Calculated properties

With transition-state theory on RPBE, we obtain for a Sb monomer on Co(0001) (remark: the same calculation in r2SCAN+rVV10 missed its lab check on barriers; the prefactor is assumed, and may be tenfold off; only a scale, as the barrier is under 3 kT) a rate per path of hopping in the easiest direction (25 °C) of 1.2e+12 s⁻¹, a rate per path of hopping in the easiest direction (100 °C) of 2.1e+12 s⁻¹, a rate per path of hopping in the easiest direction (250 °C) of 4.3e+12 s⁻¹ and a rate per path of hopping in the easiest direction (400 °C) of 6.8e+12 s⁻¹.